According to DFT-r2SCAN, YNiCuAl (space group R3m) has a R(450 nm) of 53 %, a R(550 nm) of 53 %, a R(633 nm) of 55 % and a R(650 nm) of 57 %.
According to DFT-r2SCAN, NSc3Si (space group Pm-3m, #221) has a Sc 3d orbital occupancy per atom of 1.8, a mean energy of the filled scandium 3d states measured from the Fermi level of -2.69 eV, a Si 3p orbital occupancy per atom of 3.4, a mean energy of the filled silicon 3p states measured from the Fermi level of -3.04 eV, a N 2p orbital occupancy per atom of 4.2 and a mean energy of the filled nitrogen 2p states measured from the Fermi level of -4.90 eV.
According to DFT-HSE06, GeTeTi (space group P4/nmm, #129) has a calculated electronic band gap of 0.00 eV.
According to DFT-r2SCAN, Ga3IrY2 (space group Cm, #8) has a stiffness matrix element C11 of 155 GPa, a stiffness matrix element C12 of 76.0 GPa, a stiffness matrix element C13 of 47.6 GPa, a stiffness matrix element C22 of 165 GPa, a stiffness matrix element C23 of 88.2 GPa and a stiffness matrix element C33 of 143 GPa.